crystal	symmetry	functional	volume [Å³/atom]
Ag4Zn3	I4/mmm	PBEsol	15.4